| compound | space group | system | functional | remark | result |
|---|---|---|---|---|---|
| HfSiO4 | I41/amd | Al on Si's site next to Y on Hf's site, charge -1, spin 1/2, about Cs symmetry | PBEsol on HSE06 geometries | - | net unpaired spin on all aluminum atoms combined -0.01 electrons; net unpaired spin on all hafnium atoms combined -0.02 electrons; net unpaired spin on all oxygen atoms combined 1.03 electrons; net unpaired spin on all silicon atoms combined 0.00 electrons; net unpaired spin on all yttrium atoms combined 0.00 electrons |
| cubic NiAl | Pm-3m | substitutional K impurity at the Ni site, element-rich limits at μi = μi(pure element) or where a vacancy formation energy reaches zero, other compounds neglected | RPBE on r2SCAN geometries | not checked against measurements; may not be converged with the cell's size | K impurity formation energy in the Ni-rich limit, referenced to bulk K 6.69 eV; K impurity formation energy in the Al-rich limit, referenced to bulk K 5.65 eV |
| ZB GaAs | - | defect pair of a Ga vacancy and a substitutional Se impurity at the As site, charge 0, spin 1, about Cs symmetry, nucleus: As with 4 Ga at 2.45 to 2.47 Å, 4.08 Å from the atom with the most spin, mean of 2 alike | r2SCAN on HSE06 geometries | the ground state is unsure; the isotropic part lacks core polarization; in a test radical the isotropic part was over 25% off the all-electron value | Fermi contact hyperfine constant of ⁷⁵As 11.1 MHz; ⁷⁵As anisotropic hyperfine constant b (A∥ = a + 2b) 9.34 MHz |
| bare Cu(111) | - | Si atom (bonded to 3 H and N, and to 2 Cu of the surface) of intact adsorbed SiH3(NEt2), coverage 1.14 per nm² | PBEsol ΔSCF on r2SCAN+rVV10 geometries | not checked against measurements | core-level Si 2p3/2 binding-energy shift (relative to Si bonded to 3 H and N in gaseous SiH3(NEt2), after adding the adsorbate-free surface's work function) -1.02 eV |
| β-Si3N4(0001) with 6.0 NH2/nm² and 6.0 NH/nm² | - | band of the symmetric Si-N stretch of NH bonded to two Si (mixed with the rock of SiH3 bonded to N; skeletal bend at SiH3 bonded to N; one mode per cell) at the reacting site after the step N-H* + SiH3(NiPr2) → N-SiH3* + HNiPr2, cell area 1.5 nm² | PBEsol | not checked against measurements; the product may have lower forms | infrared band strength per cell for out-of-plane polarisation 17 km/mol |
| cubic SrTiO3 (Pm-3m) containing 6.2×10²⁰ cm⁻³ substitutional Ge on Ti sites (3.7% site fraction) | - | periodic charge-neutral doping, pristine r2SCAN lattice constants, SOC not included | TASK on r2SCAN geometries | not checked against measurements | valence-band shift ΔEv relative to the undoped crystal, aligned at the host cores 0.008 eV; spectral weight retained by the valence band edge 100 %; Ge share of the VB edge 0.0 %; energy shift of the bottom of the conduction band on doping, with the cores of the host atoms lined up 0.018 eV; remaining spectral weight at the bottom of the conduction band 86 %; germanium character of the conduction band edge 0.0 % |
| [Ga(C6H15NO3)(H2O)5]3+ cation in aqueous media | - | octahedral, singlet, ligand bound by 1 alcohol O, protonated at alcohol O ×2 and amine N; ligand, in any protonation state: triethanolamine | B3LYP-D4/C-PCM with no outer waters | - | d(Ga–O, ligand alcohol) 1.850 Å; shortest Ga–OH2 bond length 2.002 Å; maximum Ga–O(water) bond length 2.059 Å |
| HfB2 | P6/mmm | AlB2-type structure, in tension along [2-1-10], other stresses relaxed | r2SCAN | - | σ_true (tension, ε = 1%) 5.71 GPa; σ_true (tension, ε = 2.5%) 13.6 GPa; σ_true (tension, ε = 5%) 25.3 GPa; σ_true (tension, ε = 7.5%) 35.1 GPa; σ_true (tension, ε = 10%) 43.2 GPa |
| HfZrO4 | Pc | vacancy of O next to interstitial H, on the O site with 1 Hf + 2 Zr neighbours at a mean 2.11 Å, net spin 0 μB at charge +1 and 1 μB at charge 0 | r2SCAN | one charge is never the lowest (negative U); this method missed its lab check | E(+/0) - E_VBM 4.15 eV; E_CBM - E(+/0) 0.32 eV |
| unmodified MgO (100) surface | - | ordered monolayer of the phosphonic acid C10H6F17O3P (R-PO(OH)2 → RPO3H* + H*, R = 1H,1H,2H,2H-perfluorodecyl, H* on a surface anion) | optB88-vdW on rev-vdW-DF2 geometries | not checked against measurements; a small difference, which magnifies errors; at one density or more, protons moved, so the layer isn't quite the equation's product; at one density or more, the molecules pull a cation off the surface, and may etch it | energy change per molecule added on taking the packing density from 3.25 to 3.79 per nm² (negative if energy is released) -5.7 eV |
| single Ta_Ni substitutional defect in the first atomic layer of ferromagnetic Ni(111) | - | - | BEEF-vdW on rescaled rev-vdW-DF2 geometries | the same calculation in rev-vdW-DF2 missed its lab check on pure metals | incorporation energy of Ta in place of Ni with respect to crystalline Ta and ferromagnetic crystalline Ni -0.51 eV; energy of the impurity at this site relative to the same kind of site 4.0 Å deep (negative means more stable here) 0.36 eV |
| cubic ordered Ga0.75Al0.25P | P-43m | Zn interstitial, alloy with an ordered atomic arrangement | HSE06 | a lower state may be missing; the guest may have taken a host atom's site; this method missed its lab check | E(2+/0) - E_VBM 1.33 eV; E_CBM - E(2+/0) 0.96 eV |